First-principles data

H-transfer step from adsorbed CH3CH2I to the W(110) surface, CH3CH2I* → CH2CH2I* + H* by optB88-vdW//rev-vdW-DF2 (remark: the same calculation in rev-vdW-DF2 missed its lab check; further bonds break past the saddle) → ETS − EIS, with the adsorbed reactant as initial state 0.13 eV, saddle-point energy with respect to the gaseous reactant -1.20 eV
H-transfer step from adsorbed NH3 to the Mo(110) surface, NH3* → NH2* + H* by rev-vdW-DF2 (remark: this method missed its lab check) → ETS − EIS, with the adsorbed reactant as initial state 0.76 eV, saddle-point energy with respect to the gaseous reactant -0.35 eV
the reaction CH2NH2* → CHNH2* + H* on Ni-terminated δ-Ni2Si(100) (axes b < a < c) by rev-vdW-DF2 (remark: this method missed its lab check) → ETS − EIS, with the adsorbed reactant as initial state 0.79 eV
H-transfer step from adsorbed CH3CH(CH3)NCH to the Ni(111) surface, CH3CH(CH3)NCH* → CH3CH(CH3)NC* + H* by optB88-vdW//rev-vdW-DF2 (remark: the same calculation in rev-vdW-DF2 missed its lab check) → ETS − EIS, with the adsorbed reactant as initial state 0.79 eV
RhCl(CO)2(a) → RhCl(CO)(a) + CO(a) on hydrogen-precovered rhodium (111) at 11.9 H nm⁻², surface cell area 1.01 nm² by r2SCAN+rVV10//rev-vdW-DF2 (remark: the same calculation in rev-vdW-DF2 missed its lab check on clean surfaces' barriers; the slab's lower magnetic state isn't used) → ETS − EIS, with the adsorbed reactant as initial state 0.14 eV, saddle-point energy with respect to the gaseous reactant -3.05 eV, coverage-induced shift of the transition-state energy from its clean-surface value, both relative to the gas phase 0.78 eV
elementary step CH3OH* + * → CH3O* + H* on θ-CuAl2(001) with Al termination by optB88-vdW//rev-vdW-DF2 (remark: the same calculation in rev-vdW-DF2 missed its lab check) → ETS − EIS, with the adsorbed reactant as initial state 0.30 eV, saddle-point energy with respect to the gaseous reactant -0.53 eV
N-transfer step from adsorbed NH2N to the Ir(211) surface, NH2N* → NH2* + N* by r2SCAN+rVV10//rev-vdW-DF2 (remark: the same calculation in rev-vdW-DF2 missed its lab check) → ETS − EIS, with the adsorbed reactant as initial state 0.62 eV
decomposition of chemisorbed or physisorbed CH3CHCH2 to surface-bound CH3CHCH and H on Hf/N-terminated HfN(100) by rev-vdW-DF2 (remark: this method missed its lab check; the program warned about an electronic state) → ETS − EIS, with the adsorbed reactant as initial state 0.94 eV, saddle-point energy with respect to the gaseous reactant 0.01 eV
the reaction Al(EtCp)(CH3)* → Al(EtCp)* + CH3* on Al/Ni-terminated NiAl(110) by optB88-vdW//rev-vdW-DF2 (remark: the same calculation in rev-vdW-DF2 missed its lab check) → ETS − EIS, with the adsorbed reactant as initial state 0.33 eV
the reaction HCOOH* → HCO* + OH* on Ru(0001) precovered with 1.3 (EtCp) per nm², 1.59 nm² cell by RPBE//rev-vdW-DF2 → ETS − EIS, with the adsorbed reactant as initial state 0.48 eV
reaction Mo((CH3)3CNH2)((CH3)3CN)(NH2)* → Mo((CH3)3CN)(NH2)* + (CH3)3CNH2* on Mo/N-terminated β-Mo2N(001) by optB88-vdW//rev-vdW-DF2 (remark: the same calculation in rev-vdW-DF2 missed its lab check; the saddle is mainly another motion than the bond's breaking) → ETS − EIS, with the adsorbed reactant as initial state 0.54 eV
the reaction HBr* → Br* + H* on Si-terminated C49-TiSi2(021) (axes a < c < b) by optB88-vdW//rev-vdW-DF2 (remark: the same calculation in rev-vdW-DF2 missed its lab check) → ETS − EIS, with the adsorbed reactant as initial state 0.04 eV, saddle-point energy with respect to the gaseous reactant -0.26 eV
decomposition of chemisorbed or physisorbed CH2CCH to surface-bound CH2CC and H on Al/Ir-terminated IrAl(110) by RPBE//rev-vdW-DF2 (remark: a much lower path may exist) → ETS − EIS, with the adsorbed reactant as initial state 1.41 eV
MoOI3(ads) → MoI3(ads) + O(ads) on Si-terminated tetragonal MoSi2(112) by RPBE//rev-vdW-DF2 (remark: the saddle has no imaginary mode on a rigid slab; further bonds break past the saddle) → ETS − EIS, with the adsorbed reactant as initial state 0.07 eV
dissociation step *CH3C(CH)CH → *CH3CCH + *CH on the (110) facet of RhAl terminated by both Al and Rh by rev-vdW-DF2 (remark: this method missed its lab check; the saddle has no imaginary mode on a rigid slab; the barrier may be too low, as DFT didn't follow the whole path) → ETS − EIS, with the adsorbed reactant as initial state 1.21 eV
loss of one Cl atom from adsorbed SiClCH2CHCH2 to the surface, forming SiCH2CHCH2* and Cl*, on Si-terminated CoSi2(111) by rev-vdW-DF2 (remark: this method missed its lab check; the saddle has no imaginary mode on a rigid slab) → ETS − EIS, with the adsorbed reactant as initial state 0.91 eV